First-principles data

With harmonic transition-state theory on optB88-vdW//rev-vdW-DF2, we obtain for Ru(chd)(CO)$_3$* → Ru(cyclo[CH$_2$CHCHCHCHCH])(CO)$_3$* + H* on Ru(10$\bar{1}$5) with 5.9 CO nm⁻² preadsorbed (1.69 nm² cell, chd: 1,3-cyclohexadiene) (remark: the same calculation in rev-vdW-DF2 missed its lab check on clean surfaces' barriers; the barrier may be far too high, as the path may not begin at the reactant's lowest pose) a log10(k$_1$/s⁻¹), forward step, T = 200 °C of -2.2, a log10(k$_1$/s⁻¹), forward step, T = 300 °C of 0.5 and a log10(k$_1$/s⁻¹), forward step, T = 400 °C of 2.5.
Calculations on the reaction CHCHCCHO* + O* → CHCHCCO* + OH* on the Rh(100) surface with harmonic transition-state theory on r2SCAN+rVV10//rev-vdW-DF2 (remark: the same calculation in rev-vdW-DF2 missed its lab check on barriers) yield a log10 of the forward rate constant in s⁻¹ at 200 °C, per site at unit coverages of -4.1, a log10 of the forward rate constant in s⁻¹ at 300 °C, per site at unit coverages of -1.1, a log10 of the forward rate constant in s⁻¹ at 400 °C, per site at unit coverages of 1.0 and a base-10 logarithm of the per-site reverse rate constant in s⁻¹ at 300 °C and unit coverages of 0.4.
With harmonic transition-state theory on r2SCAN+rVV10//rev-vdW-DF2, we obtain for *MoOCl$_4$ → *MoOCl$_3$ + *Cl on Mo(110) predosed with aluminum to 14.3 atoms nm⁻² (slab area 1.12 × 10⁻¹⁴ cm² per cell) (remark: the same calculation in rev-vdW-DF2 missed its lab check on clean surfaces' barriers; it may split as it lands; may be too fast, as any rise to the separated fragments isn't counted) a log10(k$_1$/s⁻¹), forward step, T = 200 °C of 8.0, a log10(k$_1$/s⁻¹), forward step, T = 300 °C of 8.8 and a log10(k$_1$/s⁻¹), forward step, T = 400 °C of 9.3.
Calculations on the dissociation of adsorbed NH$_3$ into NH$_2$* and H* on Ir(211) bearing 1.6 hexafluoroacetylacetonate per nm² (1.82 nm² cell, hfac: hexafluoroacetylacetonate) with harmonic transition-state theory on optB88-vdW//rev-vdW-DF2 (remark: the same calculation in rev-vdW-DF2 missed its lab check on clean surfaces' barriers) yield a log10(k$_1$/s⁻¹), forward step, T = 200 °C of 1.7, a log10(k$_1$/s⁻¹), forward step, T = 300 °C of 3.7, a log10(k$_1$/s⁻¹), forward step, T = 400 °C of 5.1 and a base-10 logarithm of the per-site reverse rate constant in s⁻¹ at 300 °C and unit coverages of 0.7.
With harmonic transition-state theory on optB88-vdW//rev-vdW-DF2, we obtain for the reaction Al(CH2CHCH2)(C2H5)2* → Al(C2H5)2* + CH2CHCH2* on Al-terminated NiAl(100) (remark: the same calculation in rev-vdW-DF2 missed its lab check on barriers) a log10(k$_1$/s⁻¹), forward step, T = 200 °C of 11.2, a log10(k$_1$/s⁻¹), forward step, T = 300 °C of 11.5, a log10(k$_1$/s⁻¹), forward step, T = 400 °C of 11.7, a base-10 logarithm of the per-site reverse rate constant in s⁻¹ at 300 °C and unit coverages of 5.5 and a log10 of the reactive sticking probability at 300 °C of 0.0.